Calculated properties

α-cristobalite SiO₂(101) terminated by 4.9 non-geminal single silanol groups per nm², reaction O-WCl4* + NH3 → O-WCl3(NH2)* + HCl (co-reactant's ligand exchange; following O-H* + WCl5 → O-WCl4* + HCl; the grafted W is bonded to one O and one OH of the surface), periodic surface cell, 1.63 nm² by transition-state theory on RPBE//r²SCAN+rVV10 (remark: r2SCAN+rVV10 missed its lab check on barriers; a lower path may exist; the saddle may be that of another motion) → lg(k/s⁻¹), adsorbed state → TS, at 100 °C 0.5, lg(k/s⁻¹), adsorbed state → TS, at 200 °C 3.4, lg(k/s⁻¹), adsorbed state → TS, at 300 °C 5.4, lg(k/s⁻¹), adsorbed state → TS, at 400 °C 6.8